DFT results

When Fm-3m ScSe(100) on Fm-3m Au(100) is calculated with r2SCAN+rVV10, the work of separation is 1.77 J/m², the shortest distance across is 2.63 Å and the contact potential is -2.14 eV.